TcH$_{3}$C$_{2}$O$_{2}$Cl$_{2}$ [P-1, triclinic]; r2SCAN+rVV10; mean vibrational wavenumber of the Tc sublattice: 228 cm-1; mean vibrational wavenumber of the H sublattice: 1620 cm-1; mean vibrational wavenumber of the C sublattice: 855 cm-1; mean vibrational wavenumber of the O sublattice: 548 cm-1; mean vibrational wavenumber of the Cl sublattice: 183 cm-1
Mg$_{2}$GaO$_{5}$B [Pbam, orthorhombic]; DFT (r2SCAN); mean vibrational wavenumber of the Mg sublattice: 348 cm-1; mean vibrational wavenumber of the Ga sublattice: 231 cm-1; mean vibrational wavenumber of the B sublattice: 909 cm-1; mean vibrational wavenumber of the O sublattice: 508 cm-1
double perovskite neodymium magnesium titanate; DFT (r2SCAN); mean vibrational wavenumber of the Nd sublattice: 134 cm-1; mean vibrational wavenumber of the Mg sublattice: 352 cm-1; mean vibrational wavenumber of the Ti sublattice: 323 cm-1; mean vibrational wavenumber of the O sublattice: 415 cm-1
CdBi$_{2}$Cs$_{4}$Cl$_{12}$ [R-3m, rhombohedral]; r2SCAN+rVV10; mean vibrational wavenumber of the Cs sublattice: 45 cm-1; mean vibrational wavenumber of the Bi sublattice: 92 cm-1; mean vibrational wavenumber of the Cd sublattice: 113 cm-1; mean vibrational wavenumber of the Cl sublattice: 131 cm-1
BeGeN$_{2}$ [Pna2$_{1}$, orthorhombic]; DFT (r2SCAN); mean vibrational wavenumber of the Be sublattice: 617 cm-1; mean vibrational wavenumber of the Ge sublattice: 293 cm-1; mean vibrational wavenumber of the N sublattice: 635 cm-1
RbSnIO6 [P6322]; DFT (r2SCAN); mean vibrational wavenumber of the Rb sublattice: 80 cm-1; mean vibrational wavenumber of the Sn sublattice: 204 cm-1; mean vibrational wavenumber of the I sublattice: 270 cm-1; mean vibrational wavenumber of the O sublattice: 462 cm-1
CaAgAs [P-62m]; DFT (r2SCAN); mean vibrational wavenumber of the Ca sublattice: 176 cm-1; mean vibrational wavenumber of the Ag sublattice: 81 cm-1; mean vibrational wavenumber of the As sublattice: 144 cm-1
InS [R3m]; r2SCAN+rVV10; mean vibrational wavenumber of the In sublattice: 119 cm-1; mean vibrational wavenumber of the S sublattice: 247 cm-1